Task: estimate the HSE result for the (100) surface of YCoSn in Pnma (7.2 Å film) (remark: doubtful).
Answer: computed smallest valence-to-conduction band gap at the same k-point 0.410 eV

Q: What does GW (G0W0@r²SCAN) give for AgBSe2 in P-1?
A: The computed smallest valence-to-conduction band gap at the same k-point is 2.125 eV.

Task: estimate the HSE result for CuIrS2(1 1 0) in P21/m (12.2 Å thick film).
Answer: computed smallest valence-to-conduction band gap at the same k-point 1.811 eV

Q: What does rev-vdW-DF2 give for a 2D slab of WMo2SSe5 in Cm (layer number N = 1)?
A: The computed smallest valence-to-conduction band gap at the same k-point is 1.552 eV.

Task: estimate the HSE06+D3 result for a 2D slab of Te2As2S in R-3m (number of layers: 3).
Answer: computed smallest valence-to-conduction band gap at the same k-point 1.272 eV

Task: estimate the HSE result for NaInSi2O6 clinopyroxene(0 0 1) (10.3 Å thick film).
Answer: computed smallest valence-to-conduction band gap at the same k-point 2.919 eV

Task: estimate the r²SCAN+SOC result for In3GaP3Sb in Amm2.
Answer: computed smallest valence-to-conduction band gap at the same k-point 0.454 eV

Task: estimate the HSE result for In2Ga2AlSb5(1 0 0) in I-4m2 (4.4 Å thick film).
Answer: computed smallest valence-to-conduction band gap at the same k-point 1.445 eV

Q: What does r²SCAN+rVV10 give for SnO2 in Fd-3m?
A: The computed smallest valence-to-conduction band gap at the same k-point is 2.537 eV.
When SnO2 (P42/mnm) is measured, the band gap is 3.6 eV (n-type).

Task: estimate the r²SCAN+D3(BJ) result for ordered GaP0.6Sb0.4(0 1 0) in Imm2 (10.1 Å thick film).
Answer: computed smallest valence-to-conduction band gap at the same k-point 1.088 eV

Task: estimate the MGGAC result for the (11-20) surface of CsRbO in R3m (4.1 Å film).
Answer: computed smallest valence-to-conduction band gap at the same k-point 1.079 eV

Q: What does HSE12s give for Li2SrSe2(11-20) in P-3m1 (6.4 Å thick film)?
A: The computed smallest valence-to-conduction band gap at the same k-point is 3.268 eV.

Q: What does HSE give for the (11-20) surface of InB2P2As in P3m1 (7.0 Å film)?
A: The computed smallest valence-to-conduction band gap at the same k-point is 1.380 eV.

Task: estimate the HSEsol result for the (100) surface of ScGeTaO6 in P42nm (9.3 Å film).
Answer: computed smallest valence-to-conduction band gap at the same k-point 4.255 eV

Q: What does HISS give for GaAl4PAs4 in Cm?
A: The computed smallest valence-to-conduction band gap at the same k-point is 2.413 eV.

Q: What does HISS give for CdSiPAs(0 1 0) in Cc (4.1 Å thick film)?
A: The computed smallest valence-to-conduction band gap at the same k-point is 2.039 eV.